When lithium replacing calcium in trigonal Ca2 O3 Sr1 (space group P-3m1) is calculated with r2SCAN with HSE06 band edges (remark: further charges may be stable), the ε(0/−1) − Ev is 0.99 eV and the Ec − ε(0/−1) is 4.01 eV.
When nitrogen replacing sulfur in tetragonal Ag1 Cu1 In2 S4 (space group I-42m) is calculated with r2SCAN with HSE06 band edges (remark: further charges may be stable), the ε(0/−1) − Ev is 0.51 eV and the Ec − ε(0/−1) is 0.57 eV.
When oxygen replacing chlorine in triclinic Cl3 I2 Ta1 (space group P-1) (Wyck. 2i, x/a = 0.1, y/b = 0.78, z/c = 0.61) is calculated with r2SCAN+rVV10 with HSE06 band edges, the ε(0/−1) − Ev is 1.14 eV and the Ec − ε(0/−1) is 1.31 eV.
We ran r2SCAN with HSE06 band edges on bromine replacing sulfur in orthorhombic Ir1 S1 Sb1 (space group Pbca) (remark: further charges may be stable) and found that its ε(+1/0) − Ev is 1.97 eV and its Ec − ε(+1/0) is 0.12 eV.
When N vacancy in Zn2GaO2N (space group Cmc21) is calculated with r2SCAN with HSE06 band edges (remark: further charges may be stable), the ε(+3/+1) − Ev is 0.64 eV and the Ec − ε(+3/+1) is 2.00 eV.
When silicon replacing hafnium next to a hafnium vacancy in monoclinic ordered Hf0.5Zr0.5O2 (space group Pc) (chemically ordered alloy) is calculated with HSE06 (remark: the host may rearrange around Si_Hf–v_Hf(0); the host may rearrange around Si_Hf–v_Hf(-1)), the ε(0/−1) − Ev is 1.76 eV and the Ec − ε(0/−1) is 3.82 eV.
We ran HSE06 on carbon replacing oxygen next to gallium replacing silicon in alpha-quartz SiO2 (space group P3221) (remark: C_O–Ga_Si can rearrange into a lower defect) and found that its ε(0/−1) − Ev is 4.21 eV, its Ec − ε(0/−1) is 3.58 eV, its ε(−1/−2) − Ev is 5.94 eV and its Ec − ε(−1/−2) is 1.84 eV.
We ran r2SCAN with HSE06 band edges on Bi vacancy in Bi2TeO6 (space group P21/c) and found that its ε(−2/−3) − Ev is 2.05 eV and its Ec − ε(−2/−3) is 2.86 eV.
When N on Se's site in La3CuSnSe7 (space group P63) (site 2b at 1/3 2/3 0.19) is calculated with DD-RSH-CAM (remark: further charges may be stable), the ε(0/−1) − Ev is 0.97 eV and the Ec − ε(0/−1) is 1.46 eV.
When hydrogen at an interstitial site in orthorhombic Cd2 Mg1 S1 Se2 (space group Cmc21) is calculated with r2SCAN+rVV10 with HSE06 band edges, the ε(+1/−1) − Ev is 1.88 eV and the Ec − ε(+1/−1) is 0.58 eV.
We ran HSE06 on zinc on the gallium site next to an indium vacancy in monoclinic Ga1 In1 O4 Zn1 (space group P2/m) (chemically ordered alloy) (remark: Zn_Ga–v_In(0) can rearrange into a lower defect; the host may rearrange around Zn_Ga–v_In(0); the host may rearrange around Zn_Ga–v_In(-1); Zn_Ga–v_In can rearrange into a lower defect) and found that its ε(0/−1) − Ev is 1.00 eV and its Ec − ε(0/−1) is 1.98 eV.
We ran r2SCAN with HSE06 band edges on N on P's site in CaIn2P2 (space group P63/mmc) and found that its ε(0/−1) − Ev is 0.99 eV, its Ec − ε(0/−1) is 0.13 eV, its ε(−1/−2) − Ev is 1.10 eV and its Ec − ε(−1/−2) is 0.02 eV.